Within DFT (r2SCAN), Ta2Se5 (#12) is found to have a density of 5.216 g/cm³, a mean distance to the nearest neighbour of 2.415 Å, a lattice constant a of 10.13 Å, a lattice constant b of 8.721 Å, a lattice constant c of 6.880 Å and a β of the conventional cell of 127.6 °.
Within DFT-PBE, WSiC2 (#156) is found to have an elastic constant C13 of 119.0 GPa, an elastic constant C33 of 482.4 GPa, an elastic constant C44 of 78.98 GPa, a Poisson's ratio (Hill average) of 0.280, a longitudinal speed of sound in a polycrystal of 6.725 km/s and a transverse speed of sound in a polycrystal of 3.718 km/s.
Within DFT (r2SCAN), GeC (#6) (uniaxial strain ∥ [100]: +2%) is found to have a longest distance from C to its first shell of neighbours of 1.992 Å and a mean transverse strain of -0.247 %.
PtHgSeTe (P4/mmm) was studied in PET-OMAD-S (machine-learned potential), where its formation energy equals 0.0 eV/atom.
Within rSCAN, Mg2InAl3O8 (#8) is found to have a calculated smallest direct gap of 3.807 eV.
Within MACE-MPA-0+D3(BJ) (machine-learned potential), Mg4SnSiO8 (#216) is found to have a shear modulus (Hill average) of 84.78 GPa, a Young's modulus (Hill average) of 217.3 GPa, an elastic constant C11 of 254.5 GPa, an elastic constant C12 of 121.6 GPa, an elastic constant C44 of 99.82 GPa and a Poisson's ratio (Hill average) of 0.282.
Within rVV10, Mo4Se3Te5 (#6) (uniaxial strain ∥ [010]: +3%) is found to have a longest distance from Te to its first shell of neighbours of 2.841 Å and a mean transverse strain of -1.253 %.
W2MoCrC4 (#25) (Pmm2 ordered phase, 44% dissimilar pairs) was studied in DFT-PBEsol, where its calculated band gap equals 0.0 eV.